With DFT-r2SCAN, we obtain for V8Rh (I4/mmm) a ħω_p of 5.11 eV, a Fermi velocity vF (rms) of 3.39 ×10⁵ m/s, a product of resistivity and mean free path of 7.22 ×10⁻¹⁶ Ω m², an ωp,min of 4.34 eV, a highest plasma frequency ωp in any direction of 6.39 eV and a ρλ along the most favorable axis of 4.49 ×10⁻¹⁶ Ω m².
With r²SCAN+rVV10, we obtain for KSn2Cl5 (I4/mcm) a density-of-states mass of conduction electrons of 1.3 mₑ, a conduction band effective density of states Nc at 300 K of 3.8e+19 cm⁻³, a gap to the next-higher conduction band of 0.26 eV, a hole eff. mass of 1.5 mₑ, a density of states effective mass of holes of 4.1 mₑ and an effective density of states for holes at T = 300 K of 2.1e+20 cm⁻³.
With r²SCAN shifted to the HSE06 gap, we obtain for Cs3CuCd2F9 (C2/m) a refractive index in the long-wavelength limit of 1.55, an electronic contribution to the dielectric constant of 2.40, a refractive index n (λ = 589 nm) of 1.56, a Δn (long-wavelength limit) of 0.011, a birefringence Δn at 589 nm of 0.012 and a reciprocal dispersive power of 78.
With DFT-r2SCAN, we obtain for Ca2Ni2Sn (Immm) a L* value of 77, a CIELAB a* of 2, a CIE b* of 4 and a C*ab of 5.
Calculations on YZnAlGe2 (P3m1) with DFT-r2SCAN yield a spectral position of the reflectivity minimum of 570 nm and a minimum reflectance of the dip of 43 %.
Calculations on Ti4OS8Cl6 (C2/c) with r²SCAN+rVV10 shifted to the HSE06 gap yield a calculated absorption onset relative to the band gap of 0.10 eV, a photon energy hν at the 10 per micron onset of direct absorption of 3.27 eV, a direct absorption coefficient at 589 nm of 0.00 per μm and a photovoltaic efficiency limit of a 0.5 μm film from direct optical transitions of 6.3 %.
Calculations on Y4Pt2Ga5 (P2/m) with DFT-r2SCAN yield an imaginary part of the interband dielectric function at 3 eV of 10 and an imaginary part of the interband dielectric function at 5 eV of 7.3.
Calculations on C14H8AgN3O3 (P-1) with r²SCAN+rVV10 shifted to the HSE06 gap yield a refractive index in the long-wavelength limit of 2.00, an electronic contribution to the dielectric constant of 3.98, a refractive index n (λ = 589 nm) of 2.14, a Δn (long-wavelength limit) of 0.548, a birefringence Δn at 589 nm of 0.706 and a reciprocal dispersive power of 7.8.